At the r²SCAN level, ordered Ga$_{0.75}$Al$_{0.25}$N in I-42m, tetragonal (-3% uniaxial strain along [001]) shows a total energy per atom referenced to zero strain of 5.541 meV atom⁻¹ and a longitudinal stress in uniaxial tension (+) or compression (−) of -4.977 GPa.

At the SevenNet-0 (machine-learned potential) level, Bi$_{6}$WO$_{12}$ in R-3, rhombohedral (+4.5% shear strain between [1-100] and [11-20]) shows a total energy per atom referenced to zero strain of 2.455 meV atom⁻¹ and a τ$_{shear}$ of 1.075 GPa.

At the r²SCAN level, Hg$_{2}$Zn$_{3}$SSe$_{4}$ in R3m, rhombohedral (+1.2% biaxial strain in the (11-20) plane) shows a total energy per atom referenced to zero strain of 2.286 meV atom⁻¹ and an average of the two in-plane principal stresses (tension taken as positive) of 1.237 GPa.

At the HSE06 level, TiAg$_{3}$ in P6$_{3}$/mmc, hexagonal (-2% biaxial strain in the (0001) plane) (remark: doubtful) shows a total energy per atom referenced to zero strain of 8.723 meV atom⁻¹ and an average of the two in-plane principal stresses (tension taken as positive) of -4.244 GPa.

At the r²SCAN level, Ba2Cu3AgO4 in C2/m (+1% uniaxial strain along [010]) shows a total energy per atom referenced to zero strain of 0.418 meV atom⁻¹ and a longitudinal stress in uniaxial tension (+) or compression (−) of 0.772 GPa.

According to r²SCAN, AlB$_{2}$N$_{3}$ in P3m1, trigonal (+2% biaxial strain in the (11-20) plane, other dimensions held) has a total energy per atom referenced to zero strain of 13.19 meV atom⁻¹ and an average of the two in-plane principal stresses (tension taken as positive) of 14.16 GPa.

At the PBEsol level, Zn$_{7}$S$_{3}$Te$_{4}$ in Imm2, orthorhombic (+3% shear strain between [001] and [100]) shows a total energy per atom referenced to zero strain of 2.459 meV atom⁻¹ and a τ$_{shear}$ of 1.102 GPa.

At the rSCAN level, NaCl-type gallium nitride (+2% uniaxial strain along [001]) shows a total energy per atom referenced to zero strain of 3.488 meV atom⁻¹ and a longitudinal stress in uniaxial tension (+) or compression (−) of 5.888 GPa.

At the optPBE-vdW level, M-type lutetium tantalate in C2/c, monoclinic (-1% uniaxial strain along [001]) shows a total energy per atom referenced to zero strain of 1.093 meV atom⁻¹ and a longitudinal stress in uniaxial tension (+) or compression (−) of -2.680 GPa.

At the r²SCAN level, zinc-blende cadmium selenide in F-43m, cubic (-0.8% uniaxial strain along [111]) shows a total energy per atom referenced to zero strain of 0.401 meV atom⁻¹ and a longitudinal stress in uniaxial tension (+) or compression (−) of -0.466 GPa.

According to r2SCAN+D3(BJ), K4SeSO6 in No. 156 (biaxially strained by -2% in the (0001) plane) has a total energy per atom referenced to zero strain of 3.083 meV atom⁻¹ and an average of the two in-plane principal stresses (tension taken as positive) of -1.394 GPa.

At the optPBE-vdW level, MgCd3SeTe3 in Pmm2 (-2% uniaxial strain along [010]) shows a total energy per atom referenced to zero strain of 1.722 meV atom⁻¹ and a longitudinal stress in uniaxial tension (+) or compression (−) of -0.765 GPa.

According to Hartree-Fock, BSi$_{2}$As in I-42d, tetragonal (+0.5% biaxial strain in the (100) plane) has a total energy per atom referenced to zero strain of 0.703 meV atom⁻¹ and an average of the two in-plane principal stresses (tension taken as positive) of 1.333 GPa.

At the r²SCAN level, LiAg$_{2}$SbS$_{4}$ in I-4, tetragonal (-0.5% uniaxial strain along [110]) shows a total energy per atom referenced to zero strain of 0.080 meV atom⁻¹ and a longitudinal stress in uniaxial tension (+) or compression (−) of -0.226 GPa.

According to PET-OMat-S+D3(BJ) (machine-learned potential), InAl$_{4}$PAs$_{4}$ in R3m, rhombohedral (+1% biaxial strain in the (0001) plane) has a total energy per atom referenced to zero strain of 2.134 meV atom⁻¹ and an average of the two in-plane principal stresses (tension taken as positive) of 1.453 GPa.

At the PBEsol level, K$_{2}$NaLiSSe in Pmm2, orthorhombic (+0.5% biaxial strain in the (100) plane) shows a total energy per atom referenced to zero strain of 0.199 meV atom⁻¹ and an average of the two in-plane principal stresses (tension taken as positive) of 0.256 GPa.